Calculated properties

Formula, Space group, experiment, Method, Remark, Result
B1 MnO, -, zone-centre LO phonon = 552 cm⁻¹ (infrared reflectivity oscillator fit), r2SCAN+D4, with HSE06's ε∞, highest zone-centre mode frequency (LO/TO splitting included) 552 cm⁻¹; Γ-point LO phonon wavenumber 552 cm⁻¹
pyrope (Mg₃Al₂Si₃O₁₂), -, -, BLYP, -, highest zone-centre mode frequency (LO/TO splitting included) 1007 cm⁻¹
K4 Nb6 O17, #33, -, r2SCAN, -, highest zone-centre mode frequency (LO/TO splitting included) 937 cm⁻¹
Ti₂InC MAX phase, -, -, AM05, "the same as without the splitting, since it is a metal in AM05", highest zone-centre mode frequency (LO/TO splitting included) 653 cm⁻¹
rock-salt NbC, Fm-3m, -, vdW-DF2, "the same as without the splitting, since it is a metal in vdW-DF2", highest zone-centre mode frequency (LO/TO splitting included) 458 cm⁻¹
F4 Li1 Y1, #88, -, r2SCAN, -, highest zone-centre mode frequency (LO/TO splitting included) 597 cm⁻¹
orthorhombic YFeO₃, -, -, "PBEsol+U, on the crystal relaxed again in that", -, highest zone-centre mode frequency (LO/TO splitting included) 635 cm⁻¹
N5 Ta3, #63, -, r2SCAN+D3, -, highest zone-centre mode frequency (LO/TO splitting included) 964 cm⁻¹
tetragonal BaWO₄, -, -, r2SCAN0, -, highest zone-centre mode frequency (LO/TO splitting included) 978 cm⁻¹
ceria (CeO₂), #225, zone-centre LO phonon = 585 cm⁻¹ (fluorite), HSE06+D3, -, highest zone-centre mode frequency (LO/TO splitting included) 602 cm⁻¹; Γ-point LO phonon wavenumber 602 cm⁻¹
alpha-Na₂IrO₃, -, -, PBE0, -, highest zone-centre mode frequency (LO/TO splitting included) 628 cm⁻¹
scheelite-type CaMoO4, I41/a, -, PBE0, -, highest zone-centre mode frequency (LO/TO splitting included) 944 cm⁻¹